First-principles data

crystal, space group, functional, result
ScMg2Sb, P4/mmm, DFT-r2SCAN, ρ(300 K) 18.3 μΩ cm
Pb4SnS3Se2, I4mm, DFT-HSE06, computed E_g (direct) 0.314 eV